Calculations on the Si–Ge bond-breaking reaction in the etching of SiGe by aqueous HF2⁻ with NH4⁺, modeled by the SiH2(OH)-GeH3 cluster (3 extra explicit H2O, [preassociated etchant] = 1 M, associative mechanism) with ωB97M-V/C-PCM//B3LYP-D4 (remark: this method missed its lab check) yield a ΔG(separated reactants → reactant complex) at 25 °C of 24.9 kJ/mol, a relative Gibbs free energy of TS1 (Si-F bond forming and 2 H transfers, 25 °C, separated reactants set to zero) of 65.3 kJ/mol, a ΔG for forming the first intermediate, an adduct, from the separate reactants at 25 °C of 37.8 kJ/mol, a free energy of the second transition state (Si–Ge bond breaking) relative to the isolated reactants at 25 °C of 48.6 kJ/mol, a relative free energy of the bond-cleaved second intermediate bearing a new group on its center (25 °C, sum of isolated reactants set to zero) of 37.7 kJ/mol and a Gibbs free energy of TS3 (3 H transfers) relative to the separated reactants at 25 °C of 44.3 kJ/mol.
Calculations on a Ga atom (with a share of the trapped electrons; neighbours O at 1.94, 2.04 and 2.04 Å; H at 1.73 Å; nearest metal In at 2.66 Å; 1.53 Å from the defect) at an O vacancy holding one H (charge -1; as H on metal; the missing O was bonded to 1 In, 1 Ga and 1 Zn; nearest metals Ga at 1.5 Å, In at 1.9 Å, Zn at 2.4 Å, Ga at 3.4 Å and Ga at 3.6 Å) in a-InGaZnO (In:Ga:Zn = 2:1:1) with DFT (r2SCAN) (remark: such values missed their lab check; a learned potential made the glass; it may ionize in a larger cell; metals trap two of the electrons, and in HSE06 such forms are almost never as stable as charge +1) yield a ⁷¹Ga C_Q of 15.0 MHz and an EFG tensor asymmetry of 0.67.
With LDA on r2SCAN+rVV10 geometries, we obtain for a Pca2_1 Hf0.5Zr0.5O2(111) ferroelectric capacitor with Pt(111) electrodes under short-circuit boundary conditions (6 cation planes thick, ordered alloy, fcc Pt strained to fit the film, abrupt single-domain model, polarization counted from cubic fluorite, with Si in place of all the outermost cations at its top interface, at the top electrode) (remark: the same calculation in r2SCAN+rVV10 missed its lab check; an electrode reconstructed; rough, as the potential in the film isn't linear; includes any change in the interface's bonding) a ΔΦB for electrons (P away from electrode − P toward electrode) of 1.61 eV.
With optB86b-vdW on r2SCAN geometries, we obtain for Y diffusing by the vacancy mechanism in tantalum disilicide in P6_222, hexagonal (substitutional on the Ta site, paired with V_Ta) (remark: the same calculation in r2SCAN missed its lab check; an upper bound) an activation energy of diffusion at a fixed vacancy concentration of 5.36 eV.
With rev-vdW-DF2, we obtain for a bilayer of BiTeBr (Te-Bi-Br from the bottom) on BiTeBr (Br-Bi-Te from the bottom) midway between AcB CbA and AcB AcB stacking (stacking written from the bottom layer up, anion sites capitalized) (remark: not checked against measurements; sensitive to the choice of valence shells) an energy relative to the AcB CbA stacking of 13.80 meV per unit cell and an interlayer distance between facing atomic planes of 3.309 Å.
With binary-encounter-Bethe (BEB) theory on G0W0 levels//ωB97X-D3(BJ), we obtain for gaseous pyridine (remark: this method missed its lab check) a peak electron-impact TICS of 13.3 Å².
With TASK, we obtain for a vacant O site near the interface of orthorhombic-phase HfO2(100) on amorphous SiO2 (orthorhombic HfO2 side, distance to interface 1 = 0.3 Å) (remark: one site in one model; shallow levels aren't counted) a stable charge state with the Fermi level at the VBM of orthorhombic HfO2 of 2 e and a thermodynamically stable charge state at EF = E_CBM of orthorhombic HfO2 of -2 e.
With DFT (r2SCAN), we obtain for an N dangling bond (backed by two Si) with added F near the interface of Si3N4 on the polar faces of Al0.25Ga0.75N (amorphous Si3N4 on Al0.25Ga0.75N(000-1) (N face), interface no. 2, 4.6 Å from the interface into the Si3N4) (remark: one site in one model; the site was built around H, so may be tight; a lower structure may be missing; the passivant doesn't stay bonded at the defect; the defect moves or rebonds away from this site; not checked against measurements) a binding energy of F relative to a free F atom (positive if bound), charge state -1 before and after binding of 2.32 eV, an energy cost of removing the bound F as a free atom with EF at mid-gap of Al0.25Ga0.75N of 2.32 eV and a binding energy relative to an isolated F atom with the Fermi level at the conduction band minimum of Al0.25Ga0.75N (positive = bound) of 2.82 eV.
Calculations on a vanadium substitutional on Ga in zinc-blende gallium arsenide in F-43m, cubic (0 charge state, spin-1, nearly tetrahedral (Td)) with hybrid DFT (HSE06) yield a sum of As atomic spin populations of -0.24 electrons, a sum of Ga atomic spin populations of 0.05 electrons and a sum of V atomic spin populations of 2.20 electrons.
With hybrid DFT (HSE06), we obtain for a P_Si-O_i pair in α-quartz silica (total magnetic moment 1 μB for q = 0 and 0 μB for q = -1, metastable configuration at q = -1) a (-/0) thermodynamic transition level above the valence band edge of 3.77 eV and a (-/0) thermodynamic transition level below the conduction band edge of 4.05 eV.
Calculations on a C atom (bonded to 2 F and C, and to W of the surface; one of 2 alike) of intact adsorbed hexafluorobutadiene on bare W(110) (coverage 0.88 per nm²) with r2SCAN+rVV10 (remark: at best metastable, as a reacted form is lower) yield a smallest bonded C–F distance of 1.35 Å, a largest bond length d(C–F) of 1.49 Å, a d_C-C of 1.51 Å, a C–W bond length to the surface of 2.19 Å and a z coordinate relative to the highest non-hydrogen atom of the slab without adsorbate of 2.1 Å.
With r2SCAN molecular dynamics, we obtain for one impact of a neutral 5 eV H atom on bare TiN(100) (incident along the normal, on a line that passes 1.08 Å from N at the top and 1.12 Å from Ti 0.2 Å below the top, slab at 0 K) (remark: not checked against measurements; one trajectory, not a mean; leaves out the loss to the electrons, which may be larger) a H reflection angle (from the surface normal) of 33 degrees and a scattering angle θ of reflected hydrogen (from the direction of incidence) of 147 degrees.
Calculations on an O atom (bonded to 3 In; to 4 In without the defect; 3.60 Å from the defect) at an O vacancy with one H 2.8 Å away (charge -1; as H on metal; the missing O was bonded to 4 In; the metals nearest to the vacant site are In at 1.8 Å, In at 2.1 Å, In at 2.1 Å, In at 2.6 Å and In at 3.7 Å) in amorphous In2O3 (a-In2O3) with HSE06 on r2SCAN geometries (remark: such values missed their lab check; a learned potential made the glass; it may ionize in a larger cell; metals trap two of the electrons, and in HSE06 such forms are almost never as stable as charge +1) yield a nuclear quadrupole coupling constant C_Q of ¹⁷O of 5.51 MHz.
Calculations on Pt(PF3)3/Pt(111) with RPBE//rev-vdW-DF2 (remark: the same calculation in rev-vdW-DF2 missed its lab check; some starts fell apart, so it may be short-lived) yield a formation energy taking Pt(s), HF(g), PH3(g) and H2(g) as the reference states of -4.48 eV.
Calculations on a C_S-Re_Mo pair in 2H-molybdenum disulfide (2H polytype, at the measured lattice, charge -1, atom: C with 1 Re at 1.97 Å and 2 Mo at 2.05 Å, part of the defect) with DFT (r2SCAN) yield a ground-state q_Bader(C) of -0.89 e.
Calculations on Fe diffusing by the vacancy mechanism in tantalum diboride in P6/mmm, hexagonal (substitutional on the Ta site, paired with V_Ta) with PBEsol on r2SCAN geometries (remark: not checked against measurements) yield a solute–vacancy binding energy (positive = attractive) of -0.08 eV.
With DFT (r2SCAN), we obtain for an O atom (bonded to 2 In and 1 Ga; 2.57 Å from the defect) at interstitial H (charge +1; as a hydroxyl; nearest metals Ga at 2.4 Å, In at 2.6 Å, Ga at 2.9 Å, In at 2.9 Å and In at 3.1 Å) in amorphous In-Ga-O with In:Ga = 2:1 (remark: not checked against measurements; a learned potential made the glass; without the cell's charged background, about 0.2 eV higher per unit of positive charge; with the core hole its sign may differ) an initial-state ΔBE(O 1s) vs. the O mean in the defect-free film of -0.37 eV and an O 1s BE shift (initial state only, same atom, defective minus pristine) of 0.12 eV.
Calculations on aqueous OH⁻ etching of the Si–Si bond in SiF3-SiH2PH2, a cluster model of P-doped Si (3 additional explicit water molecules, 1 M etchant, associative mechanism) with LC-ωPBE-D3(BJ)/SMD//B3LYP-D4 (remark: this method missed its lab check; no saddle was found, so a constrained structure stands in for it) yield a Gibbs free energy of the first transition state (Si-O bond formation and H transfer) relative to the separated reactants at 25 °C of 44.2 kJ/mol.
Calculations on V migration by the vacancy mechanism in Ru2Al3 in I4/mmm (on Ru's site, paired with a vacancy of Ru) with DFT (r2SCAN) (remark: not checked against measurements; an upper bound; activation energies built on it missed their lab check) yield an activation energy for migration within the (001) plane of 3.13 eV, an upper-bound activation energy for migration in three dimensions of 6.64 eV and a highest saddle-point energy for solute jumps, relative to the most stable solute–vacancy pair of 2.63 eV.
With hybrid DFT (HSE06), we obtain for a Ta_Hf-H_i pair in o-hafnium oxide in Pca2_1, orthorhombic (most stable geometry for each charge state) (remark: not checked against measurements) a change in defect formation energy at -1.5% volumetric strain under hydrostatic deformation, charge state 0 of -26 meV, a change in defect formation energy at +1.5% volumetric strain under hydrostatic deformation, charge state 0 of 26 meV, an E_form(ε_biax = -2%) − E_form(ε_biax = 0), (001) plane, q = 0 of -62 meV, an E_form(ε_biax = +2%) − E_form(ε_biax = 0), (001) plane, q = 0 of 21 meV, a formation energy relative to the unstrained crystal at -1% strain under [100] uniaxial stress, defect charge 0 of -28 meV and a formation energy relative to the unstrained crystal at +1% strain under [100] uniaxial stress, defect charge 0 of 24 meV.
With rev-vdW-DF2, we obtain for one gallium atom replacing a host atom 3.4 Å beneath the (100) face of ferromagnetic nickel a z(Ga) − z(top atoms of clean surface) of -3.43 Å, a Ga displacement from the ideal lattice site of 0.02 Å, a minimum Ga–Ni interatomic distance of 2.48 Å, a Bader effective charge of Ga of 0.42 e, a magnetic moment change of the slab of -2.2 μB and a maximum displacement of the host atoms of 0.05 Å.
Calculations on the gas-phase dissociation Cu(Me-amd)2 → Cu(Me-amd) + Me-amd (Me-amd: N,N'-dimethylacetamidinato) with B2GP-PLYP-D3(BJ)//ωB97X-D3(BJ) (remark: not checked against measurements) yield a bond cleavage energy at 0 K of 2.43 eV.
With DFT (r2SCAN), we obtain for interstitial N at the coincident interface between θ-phase CuAl2(001) with Al termination and WC-prototype TaN(0001) with Ta termination (interfacial solute density of one atom per 1.08 nm², 3:15 surface cells in coincidence at 15°, TaN side strained by 0.1% and -3.7%) (remark: this method missed its lab check; an idealized interface, with no sites tried inside the TaN; the host has moments that may be an artifact; the conductor would break within itself first; the fracture surfaces are metastable) a free-surface minus interface segregation energy per solute atom (Rice-Wang, negative = embrittling), with the solute on the TaN fracture surface of -0.88 eV and a change in interfacial work of separation ΔW_sep per area, solute on the TaN side after fracture of -0.13 J m-2.
With optB88-vdW//rev-vdW-DF2, we obtain for the reaction Ir(MeCp)(chd)* → Ir(MeCp)* + chd* on Ir(211) (chd: 1,3-cyclohexadiene) (remark: the same calculation in rev-vdW-DF2 missed its lab check; an adsorbate's ring lies on the surface, and has nearly left its metal; DFT didn't follow the whole path; an earlier saddle may be higher) an activation energy from the adsorbed reactant of 0.53 eV.
Calculations on SiH2Cl2 on AlN(10-10) with every surface Al bonded to one F and every surface N bonded to one H (coverage 1.08 per nm², reacted: split into SiH2FCl (with F from the surface, unbound) and Cl (on Al), 1 Si-Cl bond opened) with rev-vdW-DF2//r2SCAN+rVV10 (remark: not checked against measurements; other products may be lower) yield an adsorption energy of the reacted state relative to the gas-phase molecule (negative if exothermic) of -0.58 eV.
Calculations on S bound to the Si vacancy in rhodium silicide in Pnma, orthorhombic with r2SCAN+rVV10 on rescaled r2SCAN geometries (remark: not checked against measurements) yield a common logarithm of the vacancy content per matrix atom that puts half of the S in S–vacancy complexes at 100 °C of -76.0, a common logarithm of the vacancy content per matrix atom that puts half of the S in S–vacancy complexes at 400 °C of -42.5 and a common logarithm of the vacancy content per matrix atom that puts half of the S in S–vacancy complexes at 800 °C of -27.0.
With HSE06 ΔSCF on r2SCAN+rVV10 geometries, we obtain for a surface N atom (bonded to 3 Ga, and to Ga of the adsorbate; 1.7 Å below the adsorbate-free surface's top heavy atom) beside the adsorbed product of the step N-H* + GaMe3 → N-GaMe2* + CH4 on NH2/H-terminated GaN(10-10) (one NH2 on each top-layer Ga, one H on each top-layer N) (adsorbed at an areal density of 1.01/nm²) (remark: its lab check passed, but had no case like this; the product may have lower forms) a N 1s BE (vs. E_vac of the adsorbate-free surface, one-point calibration to experiment) of 401.23 eV and a N 1s binding energy shift relative to the substrate peak of 0.04 eV.
With binary-encounter-Bethe (BEB) theory on G0W0 levels//ωB97X-D3(BJ), we obtain for gaseous FeBr (name: iron monobromide) (remark: not checked against measurements; a ground state's spin is unsure) a ⟨σ_ion v⟩ for Maxwellian electrons at kT_e = 2 eV of 5.6e-16 m³/s, a ⟨σ_ion v⟩ for Maxwellian electrons at kT_e = 3 eV of 3.5e-15 m³/s, a ⟨σ_ion v⟩ for Maxwellian electrons at kT_e = 5 eV of 1.8e-14 m³/s and a ⟨σ_ion v⟩ for Maxwellian electrons at kT_e = 10 eV of 7.5e-14 m³/s.
Calculations on a Zn atom (neighbours O at 1.85, 1.87 and 2.10 Å; nearest metal Zn at 2.64 Å; 2.03 Å from the defect) at an O vacancy with one H 3.5 Å away (charge 0; as H on metal; the missing O was bonded to 1 Ga and 3 Zn; the metals nearest to the vacant site are Zn at 1.6 Å, Zn at 2.0 Å, Zn at 2.0 Å, Zn at 2.2 Å and Zn at 3.2 Å) in amorphous In-Ga-Zn oxide (In:Ga:Zn = 2:1:3) with DFT (r2SCAN) (remark: a learned potential made the glass; this form is never the stable one in HSE06) yield a spin-up minus spin-down s-electron count in the atomic PAW sphere of 0.009 electrons, a l = 1 projected spin population in the atom's PAW augmentation sphere of 0.022 electrons and a spin-up minus spin-down d occupation in the atom's PAW sphere of 0.019 electrons.
With LAK on r2SCAN geometries, we obtain for an O atom (bonded to 2 In and 2 Zn; 3.05 Å from the defect) at an O vacancy holding two H (charge +2; as one H on metal and a hydroxyl; the missing O was bonded to 2 In and 2 Zn; nearest metals In at 1.9 Å, Zn at 2.1 Å, Zn at 2.2 Å, In at 2.6 Å and Zn at 3.7 Å) in a-InGaZnO (In:Ga:Zn = 5:1:3) (remark: such values missed their lab check; a learned potential made the glass) a nuclear quadrupole coupling constant C_Q of ¹⁷O of 2.68 MHz.
With HSE06 ΔSCF on r2SCAN geometries, we obtain for Au on Ga's site in CuAu-I ordered InGaAs2 in P-4m2 (In and Ga in alternate (001) planes (the real alloy is mostly random), charge 0, atom: Ga with 4 As at 2.43 to 2.49 Å, 4.3 Å from the defect) (remark: such values missed their lab check, which had only other elements; one k-point can split like atoms by about 0.3 eV) a Ga 2p core-level shift relative to the perfect crystal of -0.16 eV.
With RPBE on rescaled r2SCAN geometries, we obtain for decohesion at a (100) layer of interstitial hydrogen atoms in copper in Fm-3m, cubic (H areal density 3.92 nm⁻², i.e. 1 per 4 in-plane primitive cells, uncharged cell, interlayer spacing 1.79 Å at the cut) (remark: not checked against measurements) a change in rigid work of separation per H atom relative to the pure crystal of -0.42 eV, a critical stress σc for rigid cleavage, estimated at the r²SCAN peak-stress opening of 16.6 GPa and a relative change in peak traction compared with the pure crystal, estimated at the r2SCAN peak opening of -9.0 %.